Computed values

| Crystal | Symmetry | Case | Functional | Remark | Result |
|---|---|---|---|---|---|
| V5RhGa2 | P-4m2 | - | DFT (PBEsol) | doubtful | ρ_ph(300 K) in the ab plane 83.84 μΩ cm; phonon-limited electrical resistivity ρ_c at 300 K 170.2 μΩ cm; λ_ep 0.358; electron mean free path at 300 K 2.899 nm |
| hexagonal MgCN2 | #194 | uniaxial [1-100] strain of -3.6%, laterally clamped | hybrid DFT (HSE06) | - | calculated minimum direct band gap 5.289 eV; E_strained − E_unstrained 7.644 meV/atom; tension-positive uniaxial stress -6.088 GPa |
| orthorhombic BaZnO2 | #63 | - | DFT (PBEsol) | - | lowest optical phonon frequency at Γ (imaginary shown as negative) 71.09 cm⁻¹; direction-averaged lattice contribution to the thermal conductivity at 300 K 4.173 W/(m K); directionally averaged lattice thermal conductivity at 300 K without isotope scattering 4.196 W/(m K) |
| tetragonal HgCdZn2Te4 | #115 | - | DFT (r2SCAN) | - | formation energy -0.46 eV per atom |
| δ-Pd2Al3 | P-3m1 | - | PET-OMAD-S (machine-learned potential) | - | mean atomic volume 15.8 Å³/atom |
| CsKAg2O4 | C2 | - | DFT (LDA) | doubtful: it relaxed to a cell whose proportions differ from the given one's by over 8% | mean atomic volume 20.9 Å³/atom |
| cubic VRhGe | #216 | - | DFT (LDA) | without LO-TO splitting | highest optical phonon frequency at Γ 264 cm⁻¹ |
| orthorhombic RbAg2Cl3 | #71 | - | DFT (r2SCAN) | - | formation energy -1.17 eV per atom |